First-principles data

| Crystal | System | Method | Remark | Result |
|---|---|---|---|---|
| complexation equilibrium [Cu(H2O)4]⁺ + C2H2N3⁻ ⇄ [Cu(C2H3N3)(OH)] + 3 H2O in water | ligand, in any protonation state: 1,2,4-triazole | ωB97M-V/SMD//B3LYP-D4 with 12 explicit outer waters | this method missed its lab check; the method's mean absolute error on like measurements is 1.8 log units | log10 of the binding constant at 25 °C 5.4; standard Gibbs energy of reaction at 25 °C -30.7 kJ/mol |
| [Co(C2H3O2)(H2O)5]⁺(aq) + C2H3O2⁻(aq) ⇌ [Co(C2H3O2)2(H2O)4](aq) + H2O | ligand, in any protonation state: acetate | r²SCAN-D4/SMD//B3LYP-D4 with 12 explicit outer waters | the same calculation in ωB97M-V/SMD missed its lab check; the method's mean absolute error on like measurements is 1.9 log units | log10 of the binding constant at 25 °C 2.3 |
| formation of [Cu(C4H5NO4)(H2O)]⁻ from [Cu(H2O)4]⁺ and C4H5NO4²⁻ in aqueous solution with release of 3 H2O | ligand, in any protonation state: iminodiacetate | r²SCAN-D4/SMD//B3LYP-D4 with 12 explicit outer waters | the same calculation in ωB97M-V/SMD missed its lab check; the method's mean absolute error on like measurements is 1.9 log units; a structure keeps a stray imaginary mode | log10 of the binding constant at 25 °C 8.2 |
| the aqueous equilibrium [Au(H2O)4]³⁺ + C2H3O2⁻ ⇌ [Au(C2H3O2)(H2O)3]²⁺ + H2O | ligand, in any protonation state: acetate | ωB97M-V/SMD//B3LYP-D4 with 12 explicit outer waters | this method missed its lab check; the method's mean absolute error on like measurements is 1.8 log units | log10 of the binding constant at 25 °C 4.8; standard Gibbs energy of reaction at 25 °C -27.4 kJ/mol |
| the aqueous equilibrium [Mg(H2O)6]²⁺ + C2O4²⁻ ⇌ [Mg(C2O4)(H2O)4] + 2 H2O | ligand, in any protonation state: oxalate | PBE0-D3(BJ)/SMD//B3LYP-D4 with no outer waters | the same calculation in ωB97M-V/SMD missed its lab check; the method's mean absolute error on like measurements is 8.8 log units | log10 of the binding constant at 25 °C 11.8 |
| replacement of H2O in [IrCl3(H2O)3] by Cl⁻ to form [IrCl4(H2O)2]⁻ in aqueous solution | - | ωB97M-V/SMD//B3LYP-D4 with 12 explicit outer waters | this method missed its lab check; the method's mean absolute error on like measurements is 1.8 log units | log10 of the binding constant at 25 °C -0.3; standard Gibbs energy of reaction at 25 °C 1.6 kJ/mol |
| formation of [Ga(C2O4)2(H2O)2]⁻ from [Ga(C2O4)(H2O)4]⁺ and C2O4²⁻ in aqueous solution with release of 2 H2O | ligand, in any protonation state: oxalate | LC-ωPBE-D3(BJ)/SMD//B3LYP-D4 with no outer waters | the same calculation in ωB97M-V/SMD missed its lab check; the method's mean absolute error on like measurements is 8.8 log units | log10 of the binding constant at 25 °C 20.8 |
| ligand exchange reaction [Pt(H2O)4]²⁺ + C6H5N3 → [Pt(C6H5N3)(H2O)3]²⁺ + H2O in water | ligand, in any protonation state: benzotriazole | PBE0-D3(BJ)/SMD//B3LYP-D4 with no outer waters | the same calculation in ωB97M-V/SMD missed its lab check; the method's mean absolute error on like measurements is 8.8 log units | log10 of the binding constant at 25 °C 12.7 |
| the aqueous equilibrium [Pt(H2O)4]²⁺ + C3H2O4²⁻ ⇌ [Pt(C3H2O4)(H2O)2] + 2 H2O | ligand, in any protonation state: malonate | r²SCAN-D4/SMD//B3LYP-D4 with no outer waters | the same calculation in ωB97M-V/SMD missed its lab check; the method's mean absolute error on like measurements is 8.8 log units; a structure keeps a stray imaginary mode | log10 of the binding constant at 25 °C 28.7 |
| aqueous equilibrium [MnF5]²⁻ + F⁻ ⇌ [MnF6]³⁻ | - | ωB97M-V/SMD//B3LYP-D4 with no outer waters | this method missed its lab check; the method's mean absolute error on like measurements is 8.1 log units | log10 of the binding constant at 25 °C 0.9; standard Gibbs energy of reaction at 25 °C -5.4 kJ/mol |
| ligand exchange reaction [Ru(H2O)6]²⁺ + C3H4N2 → [Ru(C3H4N2)(H2O)5]²⁺ + H2O in water | ligand, in any protonation state: imidazole | ωB97M-V/SMD//B3LYP-D4 with 12 explicit outer waters | this method missed its lab check; the method's mean absolute error on like measurements is 1.8 log units; a structure keeps a stray imaginary mode | log10 of the binding constant at 25 °C 9.8; standard Gibbs energy of reaction at 25 °C -55.7 kJ/mol |
| aqueous equilibrium [Ce(H2O)9]⁴⁺ + C2H3O2⁻ ⇌ [Ce(C2H4O2)(OH)(H2O)7]³⁺ + H2O | ligand, in any protonation state: acetate | r²SCAN-D4/SMD//B3LYP-D4 with 12 explicit outer waters | the same calculation in ωB97M-V/SMD missed its lab check; the method's mean absolute error on like measurements is 1.9 log units | log10 of the binding constant at 25 °C 5.6 |
| [Cu(H2O)6]²⁺ + NO2⁻ = [Cu(NO2)(H2O)5]⁺ + H2O (aqueous) | ligand, in any protonation state: nitrite | r²SCAN-D4/SMD//B3LYP-D4 with no outer waters | the same calculation in ωB97M-V/SMD missed its lab check; the method's mean absolute error on like measurements is 8.8 log units | log10 of the binding constant at 25 °C 11.1 |
| formation of [Fe(C2O4)2(H2O)2]⁻ from [Fe(C2O4)(H2O)4]⁺ and C2O4²⁻ in aqueous solution with release of 2 H2O | ligand, in any protonation state: oxalate | PBE0-D3(BJ)/SMD//B3LYP-D4 with 12 explicit outer waters | the same calculation in ωB97M-V/SMD missed its lab check; the method's mean absolute error on like measurements is 2.2 log units | log10 of the binding constant at 25 °C 9.7 |
| the aqueous equilibrium [Pd(NH2OH)(H2O)3]²⁺ + NH2OH ⇌ [Pd(NH2OH)2(H2O)2]²⁺ + H2O | ligand, in any protonation state: hydroxylamine | PBE0-D3(BJ)/SMD//B3LYP-D4 with no outer waters | the same calculation in ωB97M-V/SMD missed its lab check; the method's mean absolute error on like measurements is 8.8 log units | log10 of the binding constant at 25 °C 10.6 |
| reaction [In(H2O)6]³⁺ + C2H2N3⁻ ⇌ [In(C2H3N3)(OH)(H2O)4]²⁺ + H2O in aqueous solution | ligand, in any protonation state: 1,2,3-triazole | LC-ωPBE-D3(BJ)/SMD//B3LYP-D4 with no outer waters | the same calculation in ωB97M-V/SMD missed its lab check; the method's mean absolute error on like measurements is 8.8 log units | log10 of the binding constant at 25 °C 17.1 |
| ligand exchange reaction [Hg(H2O)6]²⁺ + C3H4N2 → [Hg(C3H4N2)(H2O)5]²⁺ + H2O in water | ligand, in any protonation state: pyrazole | PBE0-D3(BJ)/SMD//B3LYP-D4 with 12 explicit outer waters | the same calculation in ωB97M-V/SMD missed its lab check; the method's mean absolute error on like measurements is 2.2 log units | log10 of the binding constant at 25 °C 5.8 |
| the aqueous equilibrium [Cd(H2O)7]²⁺ + C2H6O7P2²⁻ ⇌ [Cd(C2H6O7P2)(H2O)4] + 3 H2O | ligand, in any protonation state: 1-hydroxyethane-1,1-diphosphonate | PBE0-D3(BJ)/SMD//B3LYP-D4 with no outer waters | the same calculation in ωB97M-V/SMD missed its lab check; the method's mean absolute error on like measurements is 8.8 log units | log10 of the binding constant at 25 °C 16.1 |
| aqueous equilibrium [Sn(H2O)6]⁴⁺ + F⁻ ⇌ [SnF(H2O)5]³⁺ + H2O | - | PBE0-D3(BJ)/SMD//B3LYP-D4 with no outer waters | the same calculation in ωB97M-V/SMD missed its lab check; the method's mean absolute error on like measurements is 8.8 log units | log10 of the binding constant at 25 °C 32.6 |
| reaction [Al(H2O)6]³⁺ + C2F3O2⁻ ⇌ [Al(C2F3O2)(H2O)5]²⁺ + H2O in aqueous solution | ligand, in any protonation state: trifluoroacetate | ωB97M-V/C-PCM//B3LYP-D4 with no outer waters | the same calculation in ωB97M-V/SMD missed its lab check | log10 of the binding constant at 25 °C 12.1 |
| complexation equilibrium [Cu(H2O)4]⁺ + CH3S⁻ ⇄ [Cu(CH3S)(H2O)2] + 2 H2O in water | ligand, in any protonation state: methanethiolate | r²SCAN-D4/SMD//B3LYP-D4 with 12 explicit outer waters | the same calculation in ωB97M-V/SMD missed its lab check; the method's mean absolute error on like measurements is 1.9 log units; a structure keeps a stray imaginary mode | log10 of the binding constant at 25 °C 12.9 |
| [Sn(H2O)5]²⁺ + H2PO4⁻ = [Sn(H2PO4)(H2O)4]⁺ + H2O (aqueous) | ligand, in any protonation state: phosphate | ωB97M-V/SMD//B3LYP-D4 with 12 explicit outer waters | this method missed its lab check; the method's mean absolute error on like measurements is 1.8 log units | log10 of the binding constant at 25 °C -0.4; standard Gibbs energy of reaction at 25 °C 2.5 kJ/mol |
| the aqueous equilibrium [Hg(H2O)6]²⁺ + C3H3N2⁻ ⇌ [Hg(C3H4N2)(OH)(H2O)]⁺ + 4 H2O | ligand, in any protonation state: pyrazole | ωB97M-V/C-PCM//B3LYP-D4 with no outer waters | the same calculation in ωB97M-V/SMD missed its lab check | log10 of the binding constant at 25 °C 28.2 |
| aqueous-phase ligand substitution [Pb(H2O)6]²⁺ + C3H3N2⁻ → [Pb(C3H4N2)(OH)(H2O)2]⁺ + 3 H2O | ligand, in any protonation state: imidazole | ωB97M-V/SMD//B3LYP-D4 with no outer waters | this method missed its lab check; the method's mean absolute error on like measurements is 8.1 log units | log10 of the binding constant at 25 °C 14.0; standard Gibbs energy of reaction at 25 °C -80.1 kJ/mol |